Formula	Space group	Functional	Remark	ΔE_mix vs. Fm-3m Ba2ZrHfO6 and Fm-3m Ca2ZrHfO6 [meV/atom]
BaCaZrHfO6	F-43m, no. 216	r²SCAN	doubtful: it includes the strain energy of another functional's geometry	8.180